Computed values

compound, symmetry, theory, bandwidth of hyperbolic dispersion [eV], mean interband ε″ (800–2500 nm)
Sr2Pd3PtIn4, P-4m2, r²SCAN, 0.00, 39
Ba2PtZn3Ga4, P-4m2, r²SCAN, 0.00, 35
CaMg14Zr, P4/mmm, r²SCAN, 0.00, 66
PdCu4Zn4, I4/mmm, r²SCAN, 0.00, 13
YAu, Cmcm, r²SCAN, 0.00, 42
RhPd5, P4/mmm, r²SCAN, 0.00, 52
Pd2AuSi4, R-3m, r²SCAN, 0.00, 33
SrNi2P2, I4/mmm, r²SCAN, 0.00, 22
SrCa2MgAu4, R-3m, r²SCAN, 0.00, 40
Th3Tl5, Cmcm, r²SCAN, 0.00, 46
CaAg2ZnGa, Imm2, r²SCAN, 0.00, 35
Y2Pt4Zn3Al, P-4m2, r²SCAN, 0.00, 40
Y3MgAl2, P4/mmm, r²SCAN, 0.00, 25
Zr8Cu, I4/mmm, r²SCAN, 0.00, 57
YPd2GaSi, P4/nmm, r²SCAN, 0.00, 34
Pd2Se, C2/c, r²SCAN, 0.00, 52
rhombohedral Gd2Co7, -, r²SCAN, 0.00, 46
YAgAu2, Pmmn, r²SCAN, 0.00, 41
LaZn2Si2, I4/mmm, r²SCAN, 0.00, 27
Ho2Mo2C3, C2/m, r²SCAN, 0.00, 33
TaV4Mo5, P4/mmm, r²SCAN, 0.00, 34
SrNi6Cu6, Immm, r²SCAN, 0.00, 41
Mg6ZnAl, P-6m2, r²SCAN, 0.00, 80
Y3Ni4In7, C2/m, r²SCAN, 0.00, 46
Ta5Nb4W, P4/mmm, r²SCAN, 0.00, 13
CaCuZn, Imm2, r²SCAN, 0.00, 35
Mg7Ga4, P-6m2, r²SCAN, 0.19, 33
SrMg, C2/m, r²SCAN, 0.00, 32
CaLaPd2Ge4, Amm2, r²SCAN, 0.00, 27
AlHf4N3, P6_3/mmc, r²SCAN, 0.00, 44
Y8P3Te4S, R-3m, r2SCAN+rVV10, 0.68, 9.7
Ca2In3Bi3, Pmmm, r2SCAN+rVV10, 0.00, 62